Simulation summary

Calculations on HgPbTe2 (space group R-3m, no. 166) with PET-OMat-S (machine-learned potential) yield a C11 of 49.61 GPa, a C12 of 36.21 GPa, a C13 of 31.44 GPa, a C33 of 51.12 GPa and a C44 of 2.68 GPa. With GGA-PBE, we obtain for SnGa2Cd3O8 (space group Cm, no. 8) a formation energy from the elements of -1.42 eV atom⁻¹. With GGA-PBE, we obtain for NiPdGeSi (space group P21/m, no. 11) (under biaxial strain of +3% in the (001) plane) a computed band gap E_g of 0.00 eV. Calculations on NiAgCo6 (space group P-6m2, no. 187) with r²SCAN yield a volume of 11.5 Å³ per atom.